Simulation summary

compound & symmetry & system & method & remark & result \\
\hline
H$_2$O$_2$ on Rh(111) in the presence of preadsorbed acac (1.9 ligands/nm²) & - & 1.57 nm² cell, acac: acetylacetonate & rev-vdW-DF2 & this method missed its lab check on clean surfaces; an adsorbed state may be short-lived & adsorption energy (negative values indicate binding) -0.85 eV \\
reaction Ir(C2H4)2(Cp)* → Ir(C2H4)(Cp)* + C2H4* on Ir(111) precovered with 5.0 O per nm² & - & 1.61 nm² cell & harmonic transition-state theory on r²SCAN+rVV10//rev-vdW-DF2 & the same calculation in rev-vdW-DF2 missed its lab check on clean surfaces' barriers; any barrier to entering the layer is left out; may be too fast, as any rise to the separated fragments isn't counted & base-10 logarithm of the reaction probability per incident gas molecule at 300 °C, if not blocked by the layer -3.3 \\
the aqueous cleavage of the In-P bond of In(OH)2(H2O)-PH2 (a cluster model of InP) by water & - & no further explicit waters, etchant at 1 mol/L, hydrolysis & LC-ωPBE-D3(BJ)/SMD//B3LYP-D4 & this method missed its lab check; the change with temperature is unreliable; the metal has fewer neighbors than in many solids, so may react far more easily than its film; the metal may hold too few waters; ωB97M-V's barriers on metals are below measured ones & log10 of the per-bond transition state theory rate in s⁻¹ at 80 °C in pure H2O -1.9; log10 of the per-bond transition state theory rate in s⁻¹ at 160 °C in pure H2O -0.2 \\
ordered Hf$_{0.5}$Zr$_{0.5}$O$_2$ & Pc & complex of an O interstitial and Si on the Hf site, polar orthorhombic phase, Hf and Zr in alternate (001) planes, charge -2, at a 3-fold site of O, C1 symmetry, local vibrational mode: the 3rd highest of 3 found about its light atoms, mostly of atoms other than the defect's O and Si & HSE06 at r²SCAN's lattice & its lab check passed, but had no case like this; may lie within the host's longitudinal optical band & harmonic vibrational frequency 821 cm⁻¹ \\
an O vacancy near the interface of SiO2 on Si(001) (model 2) & - & 1.4 Å into the amorphous SiO2 from interface 1 & DFT-r2SCAN & one site in one model; shallow levels aren't counted & defect charge stable across the Si bandgap 0.00 e \\
Si dangling bond backed by three C near the nitrided SiO$_2$/4H-SiC interface on the polar faces & - & 0.7 Å into the 4H-SiC from interface 1, the Si face, (0001), of 4H-SiC against nitrided SiO2, total charge 0, reaction: Si• + H2S → Si-SH + H & HISS & one path at one site in one model; the bonds that change differ from those named; not checked against measurements & forward activation energy 0.16 eV \\
monoclinic HfO$_2$ & P2$_1$/c & P on the O site, threefold O site, charge -1, P relaxed off the site, no free-carrier scattering, 1e20 defects/cm³, axes a < b < c & PBEsol (partly with r²SCAN force constants) + T-matrix and Boltzmann transport & the same calculation in r2SCAN missed its lab check on dopants that give free carriers; the defect's scattering is probably a little low; the host's anharmonic force constants fit less well than usual & lattice thermal conductivity along the a axis at room temperature 10.1 W m⁻¹ K⁻¹; lattice contribution to the thermal conductivity along [010] at room temperature 11.4 W m⁻¹ K⁻¹; lattice contribution to the thermal conductivity normal to both the a and b axes at room temperature 8.87 W m⁻¹ K⁻¹ \\
hydroxylated rutile SnO2(110), with 4.7 terminal OH and 4.7 bridging OH per nm² & - & ordered monolayer of the aminosilane C8H21NSi (O-H* + R-SiMe2(NMe2) → O-SiMe2R* + HNMe2, R = butyl), 2.33 molecules per nm², 1 per cell & rev-vdW-DF2 & this kind of calculation missed its lab check; sensitive to the slab's thickness; such changes were mostly too negative & vacuum level shift ΔE$_{vac}$ on coating, excluding band bending -0.18 eV \\
HF-mediated Si–N bond cleavage in the Si(OH)$_3$-NHSiH$_3$ cluster model of SiN_x in water & - & 2 further explicit waters, etchant at 1 mol/L, associative path & LC-ωPBE-D3(BJ)/SMD//B3LYP-D4 & this method missed its lab check; the change with temperature is unreliable; ωB97M-V's Si-N barriers are far below those from measured etch rates & decadic logarithm of the Eyring–Polanyi rate per bond in s⁻¹ at 80 °C with etchant at 1 mol dm⁻³ 2.6 \\
Si-O hydrolysis of Si(OH)$_3$-OAl(OH)$_2$(H$_2$O)(aq) by H2O (Al silicate cluster) & - & 3 further explicit waters, in pure water, associative path & LC-ωPBE-D3(BJ)/SMD//B3LYP-D4 & this method missed its lab check; the change with temperature is unreliable; the metal has fewer neighbors than in many solids, so may react far more easily than its film; the metal may hold too few waters; forms with a further bridge, which can be much lower, were left out & log10 of the per-bond transition state theory rate in s⁻¹ at 80 °C in pure H2O 1.9; log10 of the per-bond transition state theory rate in s⁻¹ at 160 °C in pure H2O 3.0 \\
reaction Co(tmeda)Cl2(g) → Co(s) + CH3N(CH3)CHCHN(CH3)CH3(g) + Cl2(g) + H2(g) & - & tmeda: tetramethylethylenediamine & ωB97M(2) with measured sublimation enthalpies & the same calculation in ωB97M-V missed its lab check & ΔH_298K for the reaction 4.61 eV \\
hexagonal TaN & P-62m & O$_{i}$ migration, on the way O takes a site of N and pushes that atom out, in the fastest direction, within the (001) plane, under 1 bar of O2, as if the solution stayed dilute and no compound formed & PBEsol + harmonic transition-state theory on rescaled r²SCAN geometries and vibrations & not checked against measurements; a lower path may have been missed; beyond the dilute limit, so only a formal value & log₁₀ of the permeability Φ (atoms m⁻¹ s⁻¹) at 100 °C -16.6; log₁₀ of the permeability Φ (atoms m⁻¹ s⁻¹) at 400 °C -0.9; log₁₀ of the permeability Φ (atoms m⁻¹ s⁻¹) at 800 °C 6.4 \\